crystal & case & theory & remark & (+1/0) charge transition level above the VBM of amorphous Hf0.5Zr0.5O2 [eV] \\
\hline
an O vacancy with added F near the interface of amorphous Hf0.5Zr0.5O2 on amorphous SiO2 & 0.3 Å into the amorphous Hf0.5Zr0.5O2 from interface 1 & TASK & one site in one model; a metastable level in HSE06; the same calculation in HSE06 missed its lab check & 4.47 \\